First-principles data

r2SCAN gives tetragonal LiMnBi intermetallic [P4/nmm] a formation energy from the elements of -0.35 eV per atom.
r2SCAN+rVV10 predicts that orthorhombic SiO [Pnma] has a formation energy from the elements of -1.96 eV per atom. Experiment gives SiO (amorphous) a formation enthalpy of -103 kcal/mol, or -2.23 eV/atom.
r2SCAN predicts that monoclinic cesium beryllium vanadium sulfide CsBeVS3 [C2/m] has a formation energy from the elements of -1.29 eV per atom.
r2SCAN+rVV10 predicts that orthorhombic Li5AsO [Pna21] has a formation energy from the elements of -1.26 eV per atom.
r2SCAN+rVV10 predicts that monoclinic lanthanum bismuth sulfide La2BiS5 [P21/c] has a formation energy from the elements of -1.68 eV per atom.
r2SCAN+rVV10 predicts that ZnAu3GaSe4 [P1] has a formation energy from the elements of -0.27 eV per atom.
r2SCAN+rVV10 predicts that trigonal Mg2SbSe3F [P-3m1] has a formation energy from the elements of -1.31 eV per atom.
r2SCAN+rVV10 predicts that Li2C2O4·10H2O [P-1] has a formation energy from the elements of -1.19 eV per atom.
r2SCAN predicts that triclinic magnesium niobium oxide Mg3NbO5 [P1] has a formation energy from the elements of -2.89 eV per atom.
r2SCAN predicts that monoclinic indium tantalum oxide In2Ta2O5 [P21/c] has a formation energy from the elements of -2.35 eV per atom.
r2SCAN+rVV10 gives Cu2SnTaTe5 [P2/c] a formation energy from the elements of -0.24 eV per atom.
r2SCAN+rVV10 gives triclinic lanthanum scandium carbide LaScC2 [P-1] a formation energy from the elements of -0.20 eV per atom.